Computed values

Formula  Space group  System  lab value  Functional  Remark  Result
Fe4Mn (001) surface  I4/mmm, No. 139  21.0 Å film  -  PBEsol+DMFT  -  largest lasting magnetic moment of any d shell in the paramagnetic regime 2.618 Bohr magnetons; max. instantaneous d moment 2.820 Bohr magnetons
ordered Sc2Ga0.5Al0.5N (11-20) surface  P-6m2, No. 187  6.4 Å film  -  r2SCAN  -  E_surf 1.53 J m⁻²
C40 TiSi2  P6222  (0001) surface, 10.9 Å film  TiSi2 (Fddd): work function 3.95 eV  HSE06  -  electron work function 3.71 eV
PuCs2O2Br4  C2/m, No. 12  -  -  HSE06  -  calculated E_gap 2.06 eV
ordered Hg0.6Zn0.4Se  Cm, No. 8  point defect Ag_Hg (site 2 of 3), 1 in 9  -  MS-B86bl  doubtful: it includes the strain energy of another functional's geometry  substitution energy E_sub 0.63 eV
In2Al2AsSb3  P1  -  -  r2SCAN+SOC  doubtful: it includes the strain energy of another functional's geometry  heat of formation -0.29 eV atom⁻¹
Mn2La3Sb3O14  R-3m, No. 166  point defect Ga_Mn (8-fold site), 1 in 4  -  HSE06  doubtful  calculated largest energy gap near the Fermi level 1.177 eV
Nb2TaSi4Ge2  P1, No. 1  -  -  PBEsol  -  cell volume per atom 14.8 Å³/atom
CuC3NH4I  P-1, No. 2  -  -  HISS  -  calculated Eg (direct) 2.931 eV
V5TaC4  C2/m, No. 12  -  -  r2SCAN+SOC  doubtful: it includes the strain energy of another functional's geometry  heat of formation -0.57 eV atom⁻¹
Ni2SrSi (100) surface  Pmmn, No. 59  6.0 Å film  -  SG4  -  electron work function 3.23 eV
BiIn  P4/nmm, No. 129  point defect Co_In, 1 in 16  -  PBEsol  -  average DOS within approximately ±0.4 eV of the Fermi level 0.468 states/eV per atom
ordered Hf0.5Ti0.5Ga  P4/mmm, No. 123  point defect Sc_Hf, 1 in 8  -  r2SCAN  -  substitution energy E_sub -0.19 eV
PtNiIr16  C2/m, No. 12  -  -  SOGGA  -  average DOS within approximately ±0.4 eV of the Fermi level 1.052 states/eV per atom
A15 Nb3Ge  Pm-3n  Au substituting for Nb, 1 in 24  -  PBEsol  -  average DOS within approximately ±0.4 eV of the Fermi level 0.869 states/eV per atom
Pt5FePd  Cm, No. 8  -  -  EAM (force field)  -  cell volume per atom 14.3 Å³/atom
Mg2SiO4  P-3m1, No. 164  point defect Ni_Si, 1 in 6  -  r2SCAN+rVV10  doubtful: it includes the strain energy of another functional's geometry  substitution energy E_sub 8.59 eV
Ba2Mn2As2N  C2/m  -  -  r2SCAN  -  calculated E_gap 0.00 eV
ordered Cd0.25Hg0.75S0.5Te0.5 (11-20) surface  R3m, No. 160  10.9 Å film  -  rMS-RPBEl  doubtful: it includes the strain energy of another functional's geometry  E_surf 0.00 J m⁻²
ZnCaGe  P63/mmc, No. 194  point defect Al_Zn, 1 in 8  -  HSE06  -  average DOS within approximately ±0.4 eV of the Fermi level 0.253 states/eV per atom
wolframite-type NbGaO4 (010) surface  -  5.6 Å film  -  r2SCAN  doubtful: the cells may differ in a second way, such as a distortion that only some of them made, so their differences needn't come from the stated change  EA 3.70 eV
NiMoSrP2  I-4m2, No. 119  point defect Va_Ni^0, 25-atom cell, from the pure elements  -  PBEsol  -  E_form 1.78 eV
Ca2MgAg3Al4  C222  -  -  PBEsol  -  average DOS within approximately ±0.4 eV of the Fermi level 0.500 states/eV per atom
ZnGeP2  C2, No. 5  -  ZnGeP2 (chalcopyrite, I-42d): hole mass 0.5 m_e  r2SCAN  -  hole eff. mass (directional harmonic avg.) 0.195 m_0; Hill shear modulus 55.11 GPa; Young's modulus (Voigt–Reuss–Hill average) 135.9 GPa; Poisson's ratio (Voigt–Reuss–Hill average) 0.233; polycrystalline longitudinal sound velocity 6.154 km/s; aggregate shear-wave velocity VS 3.631 km/s
chalcopyrite CdSiAs2  -  point defect Mn_Si, 25% Mn  -  r2SCAN  -  net spin magnetization integrated over the cell 3 Bohr magnetons; maximum atom-resolved spin moment 3.703 Bohr magnetons
CuZnBi  Cmcm  sheet, 1 layer  -  rVV10  doubtful: the k-mesh, or the interpolation on it, may be too coarse  energy of cleavage 0.52 J m⁻²
Ti2TaO6 (001) surface  P42/mnm, No. 136  8.9 Å film  -  PBEsol  -  E_vac − E_VBM 3.70 eV
GaKH  C2/m, No. 12  point defect Ba_K, 1 in 24  -  HSE06  -  net spin magnetization integrated over the cell 1 Bohr magnetons; maximum atom-resolved spin moment 0.028 Bohr magnetons
SnHf2SSe5  Cm, No. 8  2D sheet, 1 layer  -  rVV10  -  E_vac − E_VBM 5.98 eV
Al9PtMoW  P312, No. 149  point defect Va_Al^0 (site 2 of 4), 36-atom cell, from the pure elements  -  HSE06  doubtful: it includes the strain energy of another functional's geometry  E_form 1.38 eV
Al4RhRu3 (110) surface  P4/mmm, No. 123  10.5 Å film  -  rev-vdW-DF2  -  calculated E_gap 0.00 eV
Cu2CaO3  Pmmn, No. 59  -  -  HSE06  -  calculated E_gap 0.00 eV